Simulation summary

r²SCAN+rVV10 run on Ba2MgS3 [Pnma] finished: ΔE(VB1–VB2) = 0.01 eV
r²SCAN+rVV10 run on C15H11NO4 [P-1] finished: ΔE(VB1–VB2) = 0.30 eV
r²SCAN+rVV10 run on ordered Hg0.2Cd0.8S [R3m] finished: ΔE(VB1–VB2) = 0.00 eV
r2SCAN meta-GGA run on BaTiS3 [Cc] finished: ΔE(VB1–VB2) = 0.19 eV
r2SCAN meta-GGA run on KHC4O4Cl2 [P1] finished: ΔE(VB1–VB2) = 0.13 eV
r2SCAN meta-GGA run on lutetium niobate (LuNbO4) [P2/c] finished: ΔE(VB1–VB2) = 0.06 eV
r2SCAN meta-GGA run on Bi2ClF5 [Immm] finished: ΔE(VB1–VB2) = 0.15 eV
r2SCAN meta-GGA run on KHf2(AsO4)3 [R-3c] finished: ΔE(VB1–VB2) = 0.00 eV